Simulation summary

Q: What does r²SCAN+rVV10 give for Li3BO3 (P21/c)?
A: The elastic shear modulus is 45.6 GPa and the E-modulus is 116 GPa.

Task: estimate the DFT-PBE result for Cr4PtCuAu2 (#123).
Answer: magnetic moment per atom 0.00 μ_B/atom

Task: estimate the DFT-HSE06 result for Ba2Sr2P2Te (#166).
Answer: computed smallest direct gap 2.15 eV

Q: What does DFT-PBE give for Zr4CrSi3 (#140)?
A: The average volume per atom is 17.4 Å3/atom.

Task: estimate the DFT-r2SCAN result for Li10Zn7Pb3 (C2).
Answer: magnetic moment per atom 0.00 μ_B/atom

Q: What does r²SCAN+U give for Na11Ni5O16 (#8)?
A: The computed smallest direct gap is 0.45 eV.

Task: estimate the DFT-PBE result for BAs2O4F (#1).
Answer: calculated density 2.73 g/cm^3 and cohesive energy 4.93 eV atom⁻¹

Task: estimate the r²SCAN+rVV10 result for NaAcTc2O6 (#63).
Answer: computed smallest direct gap 1.32 eV